DFT results

Task: estimate the transition-state theory on r2SCAN+rVV10 result for the reaction O-Ru(EtCp)* + O3 → O-Ru(EtCpO3)* (oxidant's insertion; following O-H* + Ru(EtCp)(dmpd) → O-Ru(EtCp)* + Hdmpd; the grafted Ru is bonded to one O and one OH of the surface; dmpd = 2,4-dimethylpentadienyl) on α-cristobalite SiO2(101) with 4.9 single Si-OH groups per nm² (periodic surface cell, 1.63 nm²) (remark: not checked against measurements; a spin crossing wasn't calculated; its electronic state is in doubt; one determinant describes ozone poorly; the surface has already gained unpaired spins).
Answer: common logarithm of the rate constant in s⁻¹ for the adsorbed reactant to cross the barrier at 100 °C 2.9, common logarithm of the rate constant in s⁻¹ for the adsorbed reactant to cross the barrier at 200 °C 5.1, common logarithm of the rate constant in s⁻¹ for the adsorbed reactant to cross the barrier at 300 °C 6.5 and common logarithm of the rate constant in s⁻¹ for the adsorbed reactant to cross the barrier at 400 °C 7.5

Q: What does transition-state theory on rev-vdW-DF2//r2SCAN+rVV10 give for the reaction SiH2Cl2(g) → SiHCl2* + H* (dissociative adsorption) at the two atoms of one dimer (bare Si and bare Si) on bare Si(001)(2×1) in a four-dimer periodic model (periodic surface cell, 1.18 nm²) (remark: r2SCAN+rVV10 missed its lab check on barriers; a barrierless path may exist)?
A: The common logarithm of the rate constant in s⁻¹ for the adsorbed reactant to cross the barrier at 800 °C is 10.8 and the common logarithm of the rate constant in s⁻¹ for the adsorbed reactant to cross the barrier at 1000 °C is 11.0.

Q: What does transition-state theory on r2SCAN+rVV10 give for the reaction BH2* → BH* + H* (decomposition of an adsorbed fragment; the group's H moves to a surface Si atom that is three or more bonds from its site, and its B atom bonds to a surface Si atom that is two bonds from its site) at the two atoms of one dimer (Si-BH2 and Si-H) on otherwise clean silicon (001) surface with 2×1 periodicity and a single germanium atom immediately below the reaction site (periodic surface cell, 2.36 nm²) (remark: this method missed its lab check on barriers; a spin crossing wasn't calculated; a structure isn't fully relaxed; the path was followed in a higher electronic state; the surface rearranged as it relaxed)?
A: The log10(k/s⁻¹) at 400 °C is -0.5, the log10(k/s⁻¹) at 600 °C is 2.7, the log10(k/s⁻¹) at 800 °C is 4.8 and the log10(k/s⁻¹) at 1000 °C is 6.2.